Rh(100) slab with a single Ni-for-Rh substitution at 1.8 Å depth; rev-vdW-DF2 (remark: this method missed its lab check on pure metals); substitutional formation energy referenced to ferromagnetic solid Ni and to solid Rh: 0.18 eV; energy of segregation from the corresponding site 3.7 Å deep to this site (negative if favorable): -0.06 eV
arsenic replacing one molybdenum atom 1.2 Å beneath the silicon-terminated (10-11) face of hexagonal MoSi2, As does not stay on-site when relaxed; BEEF-vdW on rescaled rev-vdW-DF2 geometries (remark: the same calculation in rev-vdW-DF2 missed its lab check on pure metals; a host atom moved far off its site; metastable, as the impurity lies lower away from the site); E_subst for As replacing Mo, with μ(As) = E(AsH3, gas) − (3/2)E(H2, gas) and μ(Mo) = E(solid Mo) per atom: 1.01 eV; energy of segregation from the corresponding site 4.6 Å deep to this site (negative if favorable): -3.19 eV
As in place of one Si atom 5.4 Å below the Si-terminated C49-TiSi2(021) surface, axes a < c < b; BEEF-vdW on rescaled rev-vdW-DF2 geometries (remark: the same calculation in rev-vdW-DF2 missed its lab check on pure metals; the real surface would probably be partly covered by its own adatoms); E_subst for As replacing Si, with μ(As) = E(AsH3, gas) − (3/2)E(H2, gas) and μ(Si) = E(solid Si) per atom: -0.33 eV